Calculated properties

MoSi2 [I4/mmm], Cl_{i} center / PBEsol (remark: not checked against measurements; may not be converged with the cell's size) / relative formation energy of Cl (most stable site = 0) under extreme Mo-rich conditions, at which a native defect forms at no energy cost 5.99 eV / relative formation energy of Cl (most stable site = 0) under extreme Si-rich conditions, at which a native defect forms at no energy cost 5.48 eV / defect formation energy relative to the lowest-energy Cl site, with chemical potentials halfway between their extremes 4.55 eV
(0001)-oriented β-Si3N4 with surface concentrations of 6.0 × 10¹⁴ NH2/cm² and 6.0 × 10¹⁴ NH/cm², C atom (in CH2O; bonded to 2 H and O, and to N of the surface) of reacted HCHO (turned into CH4NO (with NH2 from the slab, on Si)), adsorbate coverage of 0.67 per nm² / r2SCAN ΔSCF on r2SCAN+rVV10 geometries (remark: its lab check passed, but had no case like this; other products may be lower) / C 1s binding energy (referenced to the vacuum level of the adsorbate-free surface, calibrated to one measured line) 291.40 eV
hydroxylated alpha-phase Al2O3 (0001) with 15.3 × 10¹⁴ bridging OH groups per cm², Al atom (bonded to 3 O and Al of the surface) of the adsorbed product of the step O-H* + (O)2AlCl* → (O)3Al* + HCl (earlier: AlCl3 monomer binds at O-H and loses Cl as HCl, then the grafted group loses Cl as HCl to another O-H), adsorbate coverage of 0.73 per nm² / r2SCAN ΔSCF on r2SCAN+rVV10 geometries (remark: not checked against measurements; the product may have lower forms) / Al 2p3/2 XPS peak shift in binding energy, referenced to Al with 3 bonded Cl neighbours in AlCl3 vapour -5.21 eV / initial-state Al 2p3/2 chemical shift referenced to Al bonded to 3 Cl atoms in the free AlCl3 molecule -4.32 eV / core-hole screening part of the Al 2p3/2 CLS relative to Al coordinated to 3 Cl in an isolated AlCl3 molecule -0.89 eV
wurtzite GaN alloyed with Zn and Zr at 8.33% and 8.33% of the cation sites, respectively, zero stress, single Ga40Zn4Zr4N48 SQS, monodomain state / r2SCAN+rVV10 (remark: this method missed its lab check) / piezo coefficient d33 5.1 pm/V / piezo coefficient d31 -2.3 pm/V / piezo coefficient d15 -3.6 pm/V / d33,f (clamped film, along c) 3.59 pm/V